Calculated properties

Calculations on the Y₃Si₅/InP (110) contact with r2SCAN with HSE06 band edges (remark: this method failed a lab check: a barrier's change between two contacts on one III–V crystal; this method failed a lab check: a barrier's change between two nitrides or other such compounds on Si or Ge) yield an electron barrier of -0.0743 eV and a hole barrier of 1.41 eV.
With r2SCAN+rVV10 with HSE06 band edges, we obtain for a RuAl (100)/ThOS (001) Schottky contact (remark: this method failed a lab check: a barrier's change between two metals on one substrate) an electron barrier of -0.0542 eV and a hole barrier of 1.90 eV.
With r2SCAN+rVV10 with HSE06 band edges, we obtain for a TaN (10-11) (P-62m)/MgSiN₂ (010) Schottky contact (remark: this method failed a lab check: a barrier's change between two metals on one substrate) an electron barrier of 2.84 eV and a hole barrier of 2.75 eV.
Calculations on the IrO₂/Si (110) contact with r2SCAN with HSE06 band edges (remark: this method failed a lab check: a barrier's change between two nitrides or other such compounds on Si or Ge) yield an electron barrier of 0.360 eV and a hole barrier of 0.759 eV.
With r2SCAN with hybrid band edges, we obtain for amorphous SiO₂/4H-SiC (remark: a learned potential made the glass; this method failed a lab check: barrier for electrons) an electron barrier of 3.17 eV. In experiments on the interface of SiO2 with SiC (4H), the conduction band offset is 2.7 eV (SiO2's edge is the higher, (0001) face, internal photoemission).
With r2SCAN with hybrid band edges, we obtain for amorphous Mg₂Y₂O₅/GaN (remark: a learned potential made the glass; this method failed a lab check: barrier for electrons) an electron barrier of 1.23 eV.
Calculations on the V/InGaAs₂ (001) contact with r2SCAN with HSE06 band edges (remark: this method failed a lab check: a barrier's change between two contacts on one III–V crystal; this method failed a lab check: a barrier's change between two nitrides or other such compounds on Si or Ge) yield an electron barrier of 0.0252 eV and a hole barrier of 0.494 eV.
Calculations on the TaN/AlP (001) contact with r2SCAN with HSE06 band edges (remark: this method failed a lab check: a barrier's change between two contacts on one III–V crystal; this method failed a lab check: a barrier's change between two nitrides or other such compounds on Si or Ge) yield an electron barrier of 1.06 eV and a hole barrier of 1.20 eV.
Calculations on a SrSn (111)/BaSnF₆ (11-20) Schottky contact, coincidence cell 3 with r2SCAN+rVV10 with HSE06 band edges (remark: this method failed a lab check: a barrier's change between two metals on one substrate) yield an electron barrier of 0.271 eV and a hole barrier of 7.48 eV.
With r2SCAN+rVV10 with HSE06 band edges, we obtain for a Fe (111)/Si (111) Schottky contact (remark: this method failed a lab check: a barrier's change between two metals on one substrate) an electron barrier of 0.230 eV and a hole barrier of 0.885 eV. As measured, Fe on Si has a Schottky barrier for electrons of 0.64 eV (lightly doped n-type, diode saturation current).
With r2SCAN+rVV10 with HSE06 band edges, we obtain for a monoclinic MoO₂ (10-1)/rhombohedral LaAlO₃ (0001) Schottky contact (remark: this method failed a lab check: a barrier's change between two metals on one substrate) an electron barrier of 2.45 eV and a hole barrier of 2.80 eV.
With r2SCAN+rVV10 with HSE06 band edges, we obtain for a HfN (100)/SnSb₂Te₄ (0001) Schottky contact (remark: this method failed a lab check: a barrier's change between two metals on one substrate) an electron barrier of -0.443 eV and a hole barrier of 0.661 eV.
With r2SCAN+rVV10 with HSE06 band edges, we obtain for the RuO₂ (110)/1L arsenene contact (remark: this method failed a lab check: a barrier's change between two contacts, against spectra) an electron barrier of 0.475 eV and a hole barrier of 1.63 eV.
With r2SCAN+rVV10 with HSE06 band edges, we obtain for monolayer Sb2Te3 on 1T-TaS2 (remark: this method failed a lab check: a barrier's change between two contacts, against spectra) an electron barrier of 0.444 eV and a hole barrier of 0.290 eV.
With r2SCAN+rVV10 with HSE06 band edges, we obtain for a hexagonal C (0001)/PbF₄ (001) Schottky contact (remark: this method failed a lab check: a barrier's change between two metals on one substrate) an electron barrier of 0.0237 eV and a hole barrier of 3.73 eV.
Calculations on an Ag (110)/BaSnO₃ (110) Schottky contact, coincidence cell 2 with r2SCAN+rVV10 with HSE06 band edges (remark: this method failed a lab check: a barrier's change between two metals on one substrate) yield an electron barrier of -0.309 eV and a hole barrier of 2.89 eV.
With r2SCAN+rVV10 with HSE06 band edges, we obtain for P42/mnm RuO2(100) on Pm-3m BaZrO3(100) (remark: this method failed a lab check: a barrier's change between two metals on one substrate) an electron barrier of 2.57 eV and a hole barrier of 2.11 eV.
With r2SCAN+rVV10 with HSE06 band edges, we obtain for a Rh (111)/BeO (0001)A Schottky contact (remark: this method failed a lab check: a barrier's change between two metals on one substrate) an electron barrier of 5.56 eV and a hole barrier of 4.03 eV.
With r2SCAN+rVV10 with HSE06 band edges, we obtain for an Ag₃Sn (001)/BeS (110) Schottky contact (remark: this method failed a lab check: a barrier's change between two metals on one substrate) an electron barrier of 1.88 eV and a hole barrier of 2.20 eV.
Calculations on a Mo₂B (001)/ZnGeAs₂ (100) Schottky contact with r2SCAN+rVV10 with HSE06 band edges (remark: this method failed a lab check: a barrier's change between two metals on one substrate) yield an electron barrier of 0.449 eV and a hole barrier of 0.572 eV.
With r2SCAN with HSE06 band edges, we obtain for the ErSi/In₂AsP (110) contact (remark: this method failed a lab check: a barrier's change between two contacts on one III–V crystal; this method failed a lab check: a barrier's change between two nitrides or other such compounds on Si or Ge; 4f levels left out) an electron barrier of -0.456 eV and a hole barrier of 1.21 eV.
With r2SCAN with hybrid band edges, we obtain for amorphous Hf0.8Ti0.2O2 on GaN (remark: a learned potential made the glass; this method failed a lab check: barrier for electrons) an electron barrier of 1.26 eV.
Calculations on Ho on InAs(001) with r2SCAN with HSE06 band edges (remark: this method failed a lab check: a barrier's change between two contacts on one III–V crystal; this method failed a lab check: a barrier's change between two nitrides or other such compounds on Si or Ge; 4f levels left out) yield an electron barrier of -0.416 eV and a hole barrier of 0.665 eV.
Calculations on the Ca/BP (110) contact with r2SCAN with HSE06 band edges (remark: this method failed a lab check: a barrier's change between two contacts on one III–V crystal; this method failed a lab check: a barrier's change between two nitrides or other such compounds on Si or Ge) yield an electron barrier of 1.29 eV and a hole barrier of 0.653 eV.